{"formula": "alpha-quartz GeO2", "sg": "P3121", "case": "N on O's site", "xc": "HSE06", "remark": "this charge state isn't settled", "distance from the N atom to its nearest neighbour, Ge (charge -1) [Å]": 1.74, "displacement of the N atom from the lattice site (charge -1) [Å]": 0.27}